Simulation summary

formula & case & method & remark & quadrupole coupling C_Q of ¹⁷O [MHz] \\
\hline
non-crystalline InGaZnO₄ formed by cooling at 270 kelvin per picosecond & O atom (bonded to 1 In, 2 Ga and 1 Zn at 1.88 to 2.08 Å), defect-free, melt-quenched sample 4 & LAK on r2SCAN geometries & such values missed their lab check; a learned potential made the glass & 1.91 \\